Calculated properties

Formula & Case & Functional & Remark & Reaction energy (from the separated reactants to the adsorbed products) [eV] \\
\hline
clean Ru(0001) & reaction HfCl4 → HfCl3* + Cl* at a full inhibitor layer of thiophene (bound by thiophene → C4H4S*; 2.5 per nm²), less one molecule per cell,, simulation cell cross-section 1.57 nm² & rev-vdW-DF2//r²SCAN+rVV10 & not checked against measurements & -2.10 \\